Simulation summary

harmonic transition-state theory on RPBE//rev-vdW-DF2 run on reaction RhCp(CO)2* → RhCp(CO)* + CO* on Rh(211) (remark: a lower path, on which other bonds change too, may exist; the barrier may be far too high, as the path may not begin at the reactant's lowest pose; it probably has a faster way to split) finished: log10 of the reverse rate constant in s⁻¹ at 300 °C, per site at unit coverages = 1.6, log10 of the fraction of gas-phase collisions with the surface that lead to reaction at 300 °C = 0.0
transition-state theory on rev-vdW-DF2//r²SCAN+rVV10 run on clean W(110) surface, reaction [C8H20NSi]* + HfCp(NMe2)3 → NMe2* + [C8H20NSi]Hf(C5H5)(NMe2)2* (HfCp(NMe2)3 = (cyclopentadienyl)tris(dimethylamido)hafnium) at a full inhibitor layer of butyl(dimethylamino)dimethylsilane (bound by SiMe2(nBu)(NMe2) → SiC8H20N* + ½ H2; 2.0 per nm²), 1.48 nm² supercell, gas pressure 10 Pa (remark: not checked against measurements; a structure isn't fully relaxed; from a constrained structure, not a true saddle; the final products' energy is unknown; with estimated vibrations) finished: base-10 logarithm of the per-site net rate in s⁻¹ at 150 °C, assuming no competing reactions = -53.0, base-10 logarithm of the per-site net rate in s⁻¹ at 250 °C, assuming no competing reactions = -44.2, base-10 logarithm of the per-site net rate in s⁻¹ at 350 °C, assuming no competing reactions = -38.3
r2SCAN meta-GGA run on ReAl6 (Cmcm, no. 63), Al self-interstitial (remark: this method missed its lab check on diffusion in compounds) finished: Em (∥ a) = 0.65 eV, Qa (E_f + Em), stoichiometric crystal at 300 °C = 1.94 eV, Em along b = 0.65 eV, Qb (formation plus migration), stoichiometric composition at 300 °C = 1.94 eV, c-axis migration barrier = 0.49 eV, Ea of diffusion along [001], formation energy included, stoichiometric material at 300 °C = 1.78 eV
rev-vdW-DF2 run on the reaction CH3CCH* → CH3CC* + H* on Sc/Si-terminated ScSi(010) (axes c < a < b) finished: breaking C-H bond distance at the TS = 1.68 Å, magnitude of the imaginary frequency at the transition state in the rigid-slab approximation = 827 cm-1, net atomic Bader charges summed over the adsorbate in the transition state = -2.17 e, ΔZPE‡ (forward) = -0.19 eV
ωB97M-V/SMD//B3LYP-D4 run on Si–N bond cleavage by HF at Si(NH2)2-NH in the Si(NH2)2NH(SiH2NH)2 ring (silicon nitride cluster model) in aqueous solution, 3 added explicit waters, c(etchant) = 1 mol/L, along the associative path (remark: this method missed its lab check; in ωB97M-V/SMD it lies below a neighboring minimum, so is no barrier from that side) finished: Gibbs free energy change from the isolated reactants to the second transition state (hydrogen transfer) at 25 °C = 7.4 kJ/mol, ΔG_TS4 relative to the sum of the isolated reactants (Si-N scission, T = 25 °C) = -8.5 kJ/mol
HSE06 ΔSCF on r²SCAN+rVV10 geometries run on hydroxylated wurtzite ZnO(0001), with 5.6 bridging OH per nm², C atom (in C2H5S; bonded to 3 H and C) of the adsorbed product of the step OH* + EtSH → SEt* + H2O, coverage 0.92 per nm² (remark: its lab check passed, but had no case like this; the slab has an unscreened polarization field; the slab's own field lowers the top's lines by roughly 0.2 eV against the substrate's; the product may have lower forms) finished: C 1s binding energy (referenced to the vacuum level of the adsorbate-free surface, calibrated to one measured line) = 288.86 eV
r²SCAN-D4//ωB97X-D3(BJ) run on gas-phase negative ion formation via e⁻ + GaH2(AsH3) → GaH(AsH3) + H⁻ (remark: not checked against measurements) finished: thermochemical threshold Eth(0 K) = 1.36 eV
r²SCAN+rVV10 run on antipolar orthorhombic (Pbca) ZrO2 with In on 6.25% of the cation sites and compensating vacancies on 1.56% of the O sites, stress-free, one quasi-random Zr30In2O63 cell finished: effective coordination number of In = 6.3, average first-shell bond length of In = 2.185 Å, effective coordination number of Zr = 6.8, average first-shell bond length of Zr = 2.147 Å, effective coordination number of O = 3.4, average first-shell bond length of O = 2.147 Å
rev-vdW-DF2 run on N(CH3)2* + NH2* formation from (CH3)2NNH2* on the (10-11) plane of ε-TaN with a terminating N layer (remark: this method missed its lab check) finished: forward barrier Ea,fwd, referenced to the adsorbed reactant = 0.32 eV, transition-state energy relative to the gas-phase reactant = -1.74 eV
transition-state theory on rev-vdW-DF2//r²SCAN+rVV10 run on amorphous HfO2 with 6.7 OH per nm², reaction O-H* + HfCp2Cl2 → O-Hf(C5H5)2Cl* + HCl (HfCp2Cl2 = dichlorobis(cyclopentadienyl)hafnium) at a full inhibitor layer of acetylacetone (enol) (bound by Hacac + OH* → C5H7O2* + H2O; 3.3 per nm²), less one molecule per cell,, 1.19 nm² cell, gas at 10 Pa (remark: not checked against measurements; a higher saddle may lie on the way; a spectator ligand has slipped on or left its metal; from a constrained structure, not a true saddle; one patch of a glass that a learned potential made; the true top may be higher; with estimated vibrations) finished: base-10 logarithm of the per-site net rate in s⁻¹ at 150 °C, assuming no competing reactions = -33.0, base-10 logarithm of the per-site net rate in s⁻¹ at 250 °C, assuming no competing reactions = -26.8, base-10 logarithm of the per-site net rate in s⁻¹ at 350 °C, assuming no competing reactions = -22.5
r²SCAN on r²SCAN+rVV10 geometries run on gaseous (cyclopentadienyl)tris(dimethylamido)hafnium (HfCp(NMe2)3), C atom (bonded to H, 2 C and Hf; one of 5 alike), in the isolated-molecule limit finished: Bader charge on C in the ground state = -0.18 e, Bader charge on core-ionised C, counting the hole's positive charge = -1.28 e, range of initial-state C 1s core-level shifts among like atoms (max − min) = 0.06 eV
r2SCAN meta-GGA run on amorphous indium gallium zinc oxide with an atomic ratio of In:Ga:Zn = 5:1:3, Zn atom (bonded to 4 O and 1 H; to 4 O without the defect; 1.99 Å from the defect) at an O vacancy holding two H (charge 0; as two H on metals; the missing O was bonded to 2 In and 1 Zn; nearest metals In at 2.1 Å, In at 2.1 Å, Zn at 2.2 Å, In at 3.2 Å and Zn at 3.2 Å) (remark: such values missed their lab check; a learned potential made the glass) finished: ⁶⁷Zn C_Q = 17.3 MHz, ηQ = 0.71
LAK on r²SCAN geometries run on amorphous In-Ga oxide (In:Ga = 3:1), In atom (bonded to 6 O; 3.96 Å from the defect) at an O vacancy (charge +2; the missing O was bonded to 2 In and 1 Ga; nearest metals In at 2.1 Å, Ga at 2.4 Å, In at 2.8 Å, In at 3.1 Å and In at 3.5 Å) (remark: such values missed their lab check, which had only other elements; a learned potential made the glass; includes a lasting rearrangement of the glass) finished: quadrupole coupling constant C_Q of ¹¹⁵In = -149 MHz
r²SCAN-D4//ωB97X-D3(BJ) run on gas-phase dissociative electron attachment e⁻ + InMe(OAc) → In(OAc)⁻ + CH3 (remark: not checked against measurements) finished: thermochemical threshold Eth(0 K) = 0.39 eV
transition-state theory on r²SCAN+rVV10 run on otherwise H-terminated Si(110), reaction Cl* + H* → HCl(g) (recombinative desorption) at two bonded surface atoms (Ge-Cl and Ge-H), periodic surface cell, 1.25 nm² (remark: this method missed its lab check on barriers; the products lie above the transition state) finished: log10 of the rate coefficient for crossing the barrier, in s⁻¹, at 400 °C = -1.5, log10 of the rate coefficient for crossing the barrier, in s⁻¹, at 600 °C = 1.9, log10 of the rate coefficient for crossing the barrier, in s⁻¹, at 800 °C = 4.1, log10 of the rate coefficient for crossing the barrier, in s⁻¹, at 1000 °C = 5.6
binary-encounter-Bethe (BEB) theory on Hartree-Fock orbitals with an ωB97M-V threshold run on gaseous TeCl3, name: tellurium trichloride (remark: not checked against measurements) finished: Maxwellian EII rate coefficient at kT_e = 2 eV = 2.9e-16 m³/s, Maxwellian EII rate coefficient at kT_e = 3 eV = 2.6e-15 m³/s, Maxwellian EII rate coefficient at kT_e = 5 eV = 1.8e-14 m³/s, Maxwellian EII rate coefficient at kT_e = 10 eV = 9.7e-14 m³/s
HSE06 on r²SCAN geometries run on amorphous InGaZnO4 of low density (5.53 g/cm³), O atom (neighbours Ga at 1.85 Å (which has 4 O), Ga at 1.86 Å (4 O), In at 2.21 Å (5 O); 2.96 Å from the defect) at an O vacancy holding one H (charge +1; as H on metal; the missing O was bonded to 2 In and 1 Ga; nearest metals Ga at 2.0 Å, In at 2.1 Å, In at 2.7 Å, Ga at 3.0 Å and Zn at 3.3 Å) (remark: such values missed their lab check; a learned potential made the glass) finished: ¹⁷O QCC (C_Q) = 4.95 MHz, ηQ = 0.65
unimolecular rate theory on ωB97M(2)//PBE0-D3(BJ) run on gaseous CH3Br, 10 Pa in 100 Pa of N2 (remark: the same calculation in ωB97M-V missed its lab check on main-group rates) finished: decadic logarithm of the maximum total rate coefficient for single-step unimolecular decomposition in s⁻¹ at 100 °C = -28.1, decadic logarithm of the maximum total rate coefficient for single-step unimolecular decomposition in s⁻¹ at 200 °C = -19.7, decadic logarithm of the maximum total rate coefficient for single-step unimolecular decomposition in s⁻¹ at 300 °C = -14.2, decadic logarithm of the maximum total rate coefficient for single-step unimolecular decomposition in s⁻¹ at 400 °C = -10.3
r2SCAN meta-GGA run on TaTiN2 (I41/amd, no. 141), W substitutional on Ti, alloy with ordered site occupancies (remark: not checked against measurements) finished: heat of solution of tungsten (references: bulk W and bulk Ti) = 3.79 eV
PBEsol ΔSCF on HSE06 geometries run on bilayer of a-Al2O3 on top of a-In3GaZn2O8, In atom (bonded to 5 O at 2.05 to 2.17 Å; 2.2 Å from the defect's centre; 1.1 Å into the amorphous In3GaZn2O8 from the interface) at an O vacancy (charge +2; 0.1 Å into the amorphous In3GaZn2O8 from the interface) in a stack (remark: atoms' shifts narrowly missed their lab check; one small model of the interface; includes a wider rearrangement of the stack; atoms move off their sites) finished: ΔEB(In 3d) relative to the same atom in the defect-free system = 0.05 eV, contribution of initial-state effects to the indium 3d XPS shift compared with the same atom without the defect = 0.05 eV, final-state (screening) contribution to the In 3d binding energy shift relative to the same atom in the defect-free structure = 0.00 eV
DFT (PBEsol) run on w-AlN:Sc with Sc at 8.33% of cation sites, zero stress, one Al44Sc4N48 SQS supercell, coherent switching path through the planar layered-hexagonal structure finished: spontaneous polarization Ps (half the switched charge along c) = 128.2 μC/cm2
HSE06 + Boltzmann transport with a constant mean free path run on In5Hf2 (P4/mbm, no. 127), cell and coordinates from the r²SCAN meta-GGA (remark: not checked against measurements) finished: transverse ordinary magnetoresistance Δρ/ρ0 (three-axis mean, B × mean free path = 100 T·nm) = 3.5 %, transverse ordinary magnetoresistance Δρ/ρ0 (three-axis mean, B × mean free path = 1000 T·nm) = 79 %, orbital Δρ/ρ (B ∥ I, three-axis average, Bℓ = 100 T nm) = 2.5 %, orbital Δρ/ρ (B ∥ I, three-axis average, Bℓ = 1000 T nm) = 39 %
scalar-relativistic CCSD(T) run on isolated neutral Zn–Ir diatomic system, most stable electronic state found, E = 0 for the dissociated atoms (remark: not checked against measurements; lacks spin-orbit coupling, which matters here; less sure, as one determinant describes the pair poorly) finished: energy relative to the separated atoms at R = 1.3 Å = 42.51 eV, energy relative to the separated atoms at R = 1.6 Å = 10.37 eV, energy relative to the separated atoms at R = 1.8 Å = 3.036 eV
r2SCAN meta-GGA run on amorphous indium gallium zinc oxide with an atomic ratio of In:Ga:Zn = 3:1:1, O atom (bonded to 4 In; 3.75 Å from the defect) at an O vacancy holding one H (charge -1; as H on metal; the missing O was bonded to 3 In; nearest metals In at 1.8 Å, In at 2.0 Å, In at 2.5 Å, Zn at 2.6 Å and In at 3.6 Å) (remark: not checked against measurements; a learned potential made the glass; metals trap two of the electrons, and in HSE06 such forms are almost never as stable as charge +1; without the cell's charged background, about 0.2 eV higher per unit of positive charge; with the core hole its sign may differ) finished: initial-state chemical shift of the O 1s binding energy from its mean in the defect-free film = -0.22 eV, initial-state O 1s core-level shift (CLS) from the same atom's binding energy in the pristine structure = -0.22 eV
transition-state theory on r²SCAN+rVV10 run on clean Mo(110) surface, tetrakis(ethylmethylamido)hafnium adsorbed, simulation cell cross-section 1.12 nm² (remark: crowded by its periodic images) finished: Arrhenius parameter Ea of molecular desorption at 250 °C = 3.63 eV, base-10 logarithm of the Arrhenius A factor for non-dissociative desorption in s⁻¹ at 250 °C = 23.0, 150 °C rate constant for desorption as the intact molecule, as log10(k/s⁻¹) = -20.3, 250 °C rate constant for desorption as the intact molecule, as log10(k/s⁻¹) = -12.0, 350 °C rate constant for desorption as the intact molecule, as log10(k/s⁻¹) = -6.4, 450 °C rate constant for desorption as the intact molecule, as log10(k/s⁻¹) = -2.3
r2SCAN meta-GGA run on amorphous indium gallium zinc oxide with an atomic ratio of In:Ga:Zn = 1:1:2, In atom (neighbours O at 2.14, 2.14, 2.14, 2.16, 2.21 and 2.28 Å; nearest metal Zn at 3.03 Å; 5.08 Å from the defect) at an O vacancy (charge +1; the missing O was bonded to 1 In and 2 Ga; nearest metals Ga at 1.8 Å, In at 2.3 Å, Ga at 3.0 Å, Zn at 3.1 Å and Ga at 3.4 Å) (remark: not checked against measurements; a learned potential made the glass; it may ionize in a larger cell; this method's Ga and In couplings were 30 to 70% too small in two measured radicals; the isotropic part lacks core polarization; this form is never the stable one in HSE06) finished: ¹¹⁵In isotropic hyperfine coupling constant = 119 MHz, ¹¹⁵In A-tensor principal value (smallest by absolute value) = 117 MHz, principal hyperfine parameter Aii of ¹¹⁵In (second largest in magnitude) = 117 MHz, ¹¹⁵In hyperfine interaction along the principal axis of strongest coupling = 122 MHz
r²SCAN+rVV10 run on NO on mixed F/NH-terminated β-Si3N4(0001), 6.0 F and 6.0 NH per nm², non-dissociative adsorption, θ = 0.67 nm⁻² (remark: not checked against measurements) finished: energy of adsorption, negative when adsorption is favorable = -0.21 eV
rev-vdW-DF2 run on reaction Pt(MeCp)(CH3)* → Pt(CH3)* + (MeCp)* on Si-terminated PtSi(011) (axes b < a < c) (remark: the saddle has no imaginary mode on a rigid slab) finished: breaking Pt-C bond distance at the TS = 2.58 Å, net atomic Bader charges summed over the adsorbate in the transition state = -0.99 e, ΔZPE‡ (forward) = -0.03 eV
r²SCAN with HSE06 band edges run on ZrSiO4 (I41/amd), interstitial K (remark: a lower state may be missing; the carriers may be the host's own; the host's gap may be too narrow; the carriers probably lie mostly on the host's atoms) finished: (+/0) defect level above the top of the valence band = 5.15 eV, (+/0) defect level below the bottom of the conduction band = 1.30 eV
DFT (PBEsol) run on rock-salt ZrN, Ir substitutional on Zr (remark: a doubtful electronic state; it may have changed its form; not checked against measurements) finished: E_f(ε) − E_f(0) for biaxial strain ε = -2% in the (001) plane = -511 meV, E_f(ε) − E_f(0) for biaxial strain ε = +2% in the (001) plane = 54 meV
r²SCAN+rVV10 run on an O vacancy near the interface of amorphous HfO2 on amorphous SiO2, 0.8 Å into the amorphous SiO2 from interface 1, total charge 0, reaction: the O vacancy + H2 → 2 H on its cations (remark: one path at one site in one model; the bonds that change differ from those named; may include a change elsewhere in the stack; not checked against measurements) finished: energy of the initial state with respect to the neutral site plus free H2 = -0.10 eV, ETS − E(site⁰) − E(H2, gas) = 2.62 eV, final-state energy relative to the isolated neutral site and gas-phase H2 = 0.71 eV
r²SCAN+rVV10 run on amorphous SiBCN (hydrogen content 8 at.%, cell composition Si28B24N54C8H10), reaction Si-C + HF → Si-F + H-C of one molecule with one Si-C bond, one site picked for a low-lying TS, d(Si–C) = 1.9 Å, attacked Si bound to 3 N + 1 C, leaving C to 2 B + 2 Si, ∠Si–C–X = 91°, 109°, 118° (remark: this method missed its lab check on reaction energies; the glass is a bond-switching model; this glass's gap and easiest reactions may be those of defects; the molecule splits at another bond first; the attacked bond doesn't fully break) finished: reaction energy relative to the gas-phase molecule and the pristine glass (negative = exothermic) = -0.07 eV